Computed values

Task: estimate the transition-state theory on r²SCAN+rVV10 result for H2 adsorbed on a full inhibitor layer of benzaldehyde (bound by benzaldehyde → C7H5O* + ½ H2; 2.0 per nm²) on clean (110) facet of W (1.48 nm² surface unit cell, gas-phase pressure of 10 Pa) (remark: this method missed its lab check on layers' densities and losses).
Answer: base-10 logarithm of the equilibrium fractional coverage of the intact adsorbate at 250 °C, without reactions -7.4

Q: What does ωB97M-V//ωB97X-D3(BJ) give for the gas-phase ion-pair formation e⁻ + InH2(NEtMe) → InH2⁻ + NEtMe⁺ (rearranged) + e⁻ (remark: not checked against measurements)?
A: The thermodynamic threshold energy at 0 K is 6.50 eV.

Task: estimate the r²SCAN+rVV10 result for (di-sec-butylamino)silane adsorbed on α-cristobalite SiO2(101) with 4.9 single silanols per nm² (intact molecule, surface coverage 0.61 nm^-2).
Answer: Q_Bader(adsorbate), net 0.08 e and VL shift upon adsorption -0.51 eV

Task: estimate the rev-vdW-DF2 result for pseudomorphic V on Al(100) (remark: the same calculation in r2SCAN+rVV10 missed its lab check on wetting).
Answer: energy cost per film atom of growing monolayer 1 from strain-free bulk metal (negative when wetting is favoured) 1.01 eV, energy per unit area to cover the bare substrate with one monolayer taken from the bulk metal 1.97 J m-2 and burial energy per atom of the first monolayer, below the substrate's top layer -1.11 eV

Task: estimate the r²SCAN molecular dynamics result for the recoil ejection of SiF from the surface of clean Si(100)-p(2×2) buckled-dimer surface after addition of 3.4 HF per nm² (COM kick to SiF along the outward normal, E_recoil = 8.667 eV, 3 Si-Si bonds to slab, group's Si at depth 1.51 Å from topmost atom, A_cell = 1.18 nm², T = 0 K, one run).
Answer: largest displacement of any substrate atom when the SiF fragment breaks free of the surface 1.10 Å

Task: estimate the r²SCAN+rVV10 result for a surface O atom (bonded to 5 Al; 2.2 Å below the adsorbate-free surface's top heavy atom; one of 3 alike) beside reacted Cl2 (split into Cl (on O) and Cl (on Al)) on clean α-Al2O3(0001) (θ = 0.73 nm⁻²) (remark: other products may be lower).
Answer: shortest O-Al bond distance 1.87 Å and maximum O–Al bond length 2.16 Å

Task: estimate the r²SCAN+rVV10//rev-vdW-DF2 result for Sc(C2H4)Cl2 on the Al/Sc-terminated (111) surface of Al3Sc (remark: the same calculation in rev-vdW-DF2 missed its lab check).
Answer: reaction energy to form it from solid scandium and gaseous CH4, HCl and H2 -3.54 eV

Q: What does r²SCAN+rVV10 on rescaled r²SCAN geometries give for carbon trapped by the titanium vacancy in titanium trialuminide [I4/mmm] (C coordination: 4 Al + 1 Ti, vacancy E_f included, C ref.: CH4 with H2 evolved, Ti ref.: pure element) (remark: not checked against measurements; a site further from the vacancy may bind it more)?
A: The solution energy without ZPE correction is 4.74 eV and the ΔE_sol (with r2SCAN ZPE correction) is 4.18 eV.

Q: What does r²SCAN-D4//PBE0-D3(BJ) give for the gas-phase reaction SiH3(OiPr) → SiH3(OH) + propene (remark: not checked against measurements)?
A: The ΔH(298 K) of reaction is 65.2 kJ mol⁻¹.

Task: estimate the r²SCAN+rVV10 result for the reaction Si-O + H2O → Si-OH + H-O of one molecule with one Si-O bond in Na2Si2O5 (amorphous) (at a 1.63 Å scissile bond chosen as representative, where the attacked silicon has 4 O ligands and the leaving oxygen binds 2 Si and 1 Na at 117° and 122° to the bond) (remark: barely checked against measurements; a learned potential made the glass; other bonds change too; probably about 0.2 eV too low, to judge by coupled cluster on molecules; the search is unsure in glasses with a metal; the highest of 2 saddles; includes the molecule's move from another atom, where it may react more easily; a higher saddle may lie on the way).
Answer: barrier height from the molecule's lowest-energy configuration adjacent to the bond 2.15 eV

Task: estimate the rev-vdW-DF2 result for the band of the C-C stretch of CH bonded to two C and Hf (the higher in wavenumber of 2 such; 2 modes per cell) at the reacting site after the step N-H* + HfCp(NMe2)3 → N-Hf(C5H5)(NMe2)2* + HNMe2 on β-Si3N4(0001) (NH2: 6.0 nm⁻², NH: 6.0 nm⁻²) (computational cell 1.5 nm² in area) (remark: the product may have lower forms).
Answer: ⟨d⟩ of the stretching bonds 1.420 Å

Task: estimate the HISS result for a ruthenium dopant on a hafnium site in baddeleyite-type hafnium oxide (spin state with total moment 1 μB for defect charge -1 and 0 μB for defect charge -2) (remark: this method missed its lab check).
Answer: (1-/2-) thermodynamic transition level above the valence band edge 4.72 eV and (1-/2-) thermodynamic transition level below the conduction band edge 1.86 eV

Q: What does r²SCAN+rVV10 on rev-vdW-DF2 geometries give for an ordered monolayer of the thiol C10H5F17S (R-SH → RS* + H*, R = 1H,1H,2H,2H-perfluorodecyl, H* on a surface anion) on pristine anatase TiO2(101) (coverage 2.58 molecules nm⁻², 1 per surface cell) (remark: this kind of calculation missed its lab check; such changes were mostly too negative; protons moved, so the layer isn't quite the equation's product)?
A: The work function change upon coating (vacuum level shift, no band bending) is -0.64 eV.

Q: What does ωB97M-V//ωB97X-D3(BJ) give for gaseous Sn(NMe2) (name: (dimethylamido)tin)?
A: The Sn 5p character of the orbital vacated on vertical ionization is 96 % and the hole-orbital RMS radius (vertical ionisation) is 1.9 Å.

Q: What does CCSD(T)//ωB97X-D3(BJ) give for the gas-phase dissociative ionization e⁻ + SnF(OH)3 → SnF(OH)2⁺ + OH + 2 e⁻ (remark: not checked against measurements)?
A: The thermodynamic threshold energy at 0 K is 12.49 eV.

Q: What does r²SCAN + Landauer transport give for an asymmetric Σ3 (55-4)/(-1-18) grain boundary with a [1-10] tilt axis in bcc Mo (remark: this method missed its lab check; may not be converged)?
A: The specific resistance is 0.791 fΩ m², the mean electron reflectance with the (55-4) grain as the incident side is 48.6 %, the mean electron reflectance with the (-1-18) grain as the incident side is 49.8 % and the ballistic Landauer conductance per unit area is 0.6216 ×10¹⁵ S/m².

Q: What does transition-state theory on r²SCAN+rVV10 give for the reaction [C2H3O2]* + Ti(NMe2)4 → NMe2* + [C2H3O2]Ti(NMe2)3* (Ti(NMe2)4 = tetrakis(dimethylamido)titanium) at a full inhibitor layer of acetic acid (bound by AcOH → C2H3O2* + ½ H2; 7.6 per nm²), less one molecule per cell, on clean (0001) facet of Ru (1.57 nm² surface unit cell, gas-phase pressure of 10 Pa) (remark: not checked against measurements; a chelated product may be lower; a product has no bond to the surface, and might desorb; the product can fall back, so it assumes a further step that takes 1 s; with estimated vibrations)?
A: The log10 of the site-normalised net rate (s⁻¹) at 150 °C, parallel reactions not considered is -23.2, the log10 of the site-normalised net rate (s⁻¹) at 250 °C, parallel reactions not considered is -20.9 and the log10 of the site-normalised net rate (s⁻¹) at 350 °C, parallel reactions not considered is -20.7.

Task: estimate the GGA-PBEsol result for the W2N (fcc metal with ordered N in half of its octahedral holes)(001) / fcc Rh(111) junction (lower crystal first, 5:15 ratio of surface cells, max. strain 1.5%, 4° between close-packed directions of adjacent crystals) (remark: the same calculation in r2SCAN missed its lab check; an idealized interface).
Answer: adhesion work W_a of Rh on underlying W2N 4.29 J m-2

Task: estimate the ωB97X-D3(BJ) result for an intermediate in the gas-phase formation of ZrHCl3 and AlH2Cl from ZrCl4 and AlH3 via ligand exchange (on the singlet surface, new bonds made with the old ones still present).
Answer: r_Al–Cl (bond formed during the reaction) 2.20 Å and Mayer bond order of the Al–Cl bond formed in the reaction 0.85

Q: What does RPBE give for the aluminum vacancy on the Al/Ru-terminated (103) face of Ru2Al3 in the Os2Al3 structure (most stable termination, unreconstructed) (remark: the same calculation in r2SCAN missed its lab check on pure metals' adatoms; uses lower magnetic states in which it wasn't relaxed)?
A: The migration barrier along [010] is 0.70 eV and the diffusion activation energy parallel to [010], including the defect formation energy, for the stoichiometric crystal at 300 °C is 1.50 eV.

Task: estimate the rev-vdW-DF2 result for the reaction CH3C(CH)NH2* → CH3C(CH)NH* + H* on Al/Ni-terminated NiAl(110) (remark: this method missed its lab check).
Answer: barrier height from the adsorbed reactant to the transition state 0.56 eV

Task: estimate the LAK on r²SCAN geometries result for an O atom (bonded to 2 Ga and 1 Zn; 3.07 Å from the defect) at an O vacancy (charge +2; the missing O was bonded to 2 In and 2 Zn; nearest metals Zn at 2.2 Å, In at 2.4 Å, In at 2.4 Å, Ga at 3.0 Å and Zn at 3.5 Å) in a-InGaZnO4 (remark: such values missed their lab check; a learned potential made the glass; includes a lasting rearrangement of the glass).
Answer: nuclear quadrupole coupling constant C_Q of ¹⁷O 4.20 MHz

Q: What does RPBE + dilute-defect thermodynamics give for ZrAl [Cmcm] (Zr excess of 0.2 at.%) (remark: the same calculation in r2SCAN missed its lab check on diffusion in compounds; a lower path may exist)?
A: The total effective activation energy along c for diffusion by vacancy pairs (divacancies) at 300 °C, formation plus migration is 5.02 eV.

Task: estimate the RPBE result for the Si-terminated fluorite NiSi2(111) / 7 atomic planes of N-terminated rock-salt TiN(111) / Si-terminated fluorite NiSi2(111) junction (layers named in order from the bottom, domain matching 7:12:7 in surface cells, strain within 1.9%, close-packed rows offset in azimuth by 11° then 11° relative to the preceding layer, two leads crystallographically aligned) (remark: the same calculation in r2SCAN missed its lab check; an idealized interface).
Answer: adhesion work between TiN and the top NiSi2 1.39 J m-2